DFT results

With WC, we obtain for Cd4SSe2Te (space group P-4m2, #115) a volume of 29.1 Å³ per atom.
Calculations on wurtzite BeS (space group P63mc) (at 4.5 GPa) with SCAN+rVV10 yield a volume of 13.7 Å³ per atom.
With hybrid DFT (HSE06), we obtain for HfTaIn4 (space group P4/mmm, #123) a calculated band gap of 0.00 eV.
With DFT (r2SCAN), we obtain for PdCu2 (space group C2/m, #12) (under uniaxial strain of +2.4% in the [100] direction, other dimensions fixed) a lowest optical phonon at the zone centre (negative if imaginary) of 98.46 cm⁻¹.
Calculations on Pd6Ge2Si (space group P-62m, #189) with optPBE-vdW yield an energy of formation of -0.54 eV per atom.
Calculations on AlB5P5As (space group Pm, #6) with MGGAC yield a calculated smallest direct gap of 0.672 eV.
With DFT (PBEsol), we obtain for MgZnO2 (space group P-3m1, #164) (at a pressure of 20 GPa) a lowest optical phonon at the zone centre (negative if imaginary) of 98.89 cm⁻¹, a mean lattice thermal conductivity at 300 K of 13.70 W/(m K), a lattice thermal conductivity across the c axis at 300 K of 15.42 W/(m K), a lattice thermal conductivity along the c axis at 300 K of 10.28 W/(m K) and a mean lattice thermal conductivity at 300 K with a single isotope of each element of 14.26 W/(m K).
Calculations on LiBaSb (space group P-6m2, #187) (same cell size and shape as LiBaAs) with DFT (PBEsol) yield a mean distance to the nearest neighbour of 2.869 Å and a mean distance from the Sb site to its 3 nearest neighbours of 2.587 Å.
Calculations on Sc4OSe3 (space group Cmmm, #65) with DFT (PBEsol) yield an energy of formation of -1.88 eV per atom.
Calculations on SrAuSn2Si (space group I4mm, #107) with DFT (PBEsol) yield an energy of formation of -0.46 eV per atom.
Calculations on Cd4SbAsI2 (space group I-4, #82) with r2SCAN+SOC yield a calculated smallest direct gap of 0.923 eV.
Calculations on TiPtS3Te (space group P3m1) with rVV10 yield an energy of formation of -0.76 eV per atom.
With PBEsol+D3(BJ), we obtain for N (space group C2/c, #15) (at a pressure of 8 GPa) a lowest optical phonon at the zone centre (negative if imaginary) of 129.6 cm⁻¹.
Calculations on MgCd2WO6 (space group R3, #146) (at a pressure of 2.5 GPa) with hybrid DFT (HSE06) yield a calculated smallest direct gap of 4.151 eV.
With DFT (r2SCAN), we obtain for CuAu-ordered GaAlAs2 (space group P-4m2, #115) (at a pressure of 4 GPa) a volume of 21.7 Å³ per atom.
Calculations on In2GaAlAs4 (space group P3m1, #156) with PET-OMat-S (machine-learned potential) yield a volume of 26.6 Å³ per atom.